DFT results

We ran SOGGA11 on W substituting for Mo (site 2 of 2) in Y3MoO6 [R-3] (1 in 4) (remark: doubtful: the moment doesn't fit the electron count, so bands are partly filled on this k-mesh) and found that its total spin moment ms of the cell is 3.648 μB and its maximum local spin moment is 2.333 μB.
When titanium-site copper in geikielite (MgTiO3) [#148] (12.5% Cu substitution) is calculated with r2SCAN meta-GGA, the total spin moment ms of the cell is 1 μB and the maximum local spin moment is 0.559 μB.
When a neutral interstitial hydrogen atom in monoclinic ZrVSi2O7 [#5] (supercell size: 33 atoms) is calculated with r2SCAN meta-GGA, the total spin moment ms of the cell is 8 μB and the maximum local spin moment is 2.442 μB.
We ran r2SCAN meta-GGA on chlorine-site selenium (4-fold site) in orthorhombic RbLiCl2 [#63] (sublattice concentration 1/24) and found that its total spin moment ms of the cell is 1 μB and its maximum local spin moment is 0.607 μB.
We ran vdW-DF2 on Co substituting for Ag in AgNCO [R-3] (16.7% Co) and found that its total spin moment ms of the cell is 2 μB and its maximum local spin moment is 1.871 μB.
When beryllium-site iridium in zinc blende BeSe (sublattice concentration 1/27) is calculated with DFT (PBEsol) (remark: doubtful), the total spin moment ms of the cell is 0.185 μB and the maximum local spin moment is 0.079 μB.
When neutral lithium on the ruthenium site in monoclinic LiSc2RuO6 [#14] (supercell size: 40 atoms) is calculated with r2SCAN meta-GGA (remark: not the ground state), the total spin moment ms of the cell is 5 μB and the maximum local spin moment is 1.201 μB.
When the neutral phosphorus vacancy (site 5 of 7) in monoclinic Ga7AlP7As [#8] (supercell size: 32 atoms) is calculated with DFT-LDA (remark: doubtful), the total spin moment ms of the cell is 0.000 μB and the maximum local spin moment is 0.000 μB.
When indium-site zinc in pyrochlore-type In2Si2O7 (sublattice concentration 1/8) is calculated with r2SCAN meta-GGA, the total spin moment ms of the cell is 1 μB and the maximum local spin moment is 0.099 μB.
When the neutral gallium vacancy (site 1 of 3) in trigonal GaAlAs2 [#156] (supercell size: 48 atoms) is calculated with DFT-LDA (remark: doubtful), the total spin moment ms of the cell is 1.047 μB.
When bismuth-site tellurium (site 1 of 2) in rhombohedral CaBiO3 [#146] (sublattice concentration 1/6) is calculated with DFT (PBEsol) (remark: doubtful), the total spin moment ms of the cell is 0.123 μB and the maximum local spin moment is 0.023 μB.
When oxygen-site fluorine (site 1 of 3) in orthorhombic Sr2GeO4 [#40] (sublattice concentration 1/24) is calculated with r2SCAN meta-GGA, the total spin moment ms of the cell is 1 μB and the maximum local spin moment is 0.228 μB.